Calculations on SrAuSi3 (I4mm) with DFT (PBE) yield an atomic volume of 19.7 Å³ per atom.